crystal  theory  remark  decadic logarithm of the forward rate coefficient in s⁻¹ at 200 °C  decadic logarithm of the forward rate coefficient in s⁻¹ at 300 °C  decadic logarithm of the forward rate coefficient in s⁻¹ at 400 °C  log10(k_rev/s⁻¹) at 300 °C, per site at unit coverages
dissociation of adsorbed AlH2I into adsorbed AlHI and H on the Al/Rh-terminated RhAl(110) surface  harmonic transition-state theory on rev-vdW-DF2  this method missed its lab check on barriers; a bond is so stretched that an adsorbate may be little more than its pieces  12.9  13.0  13.0  11.8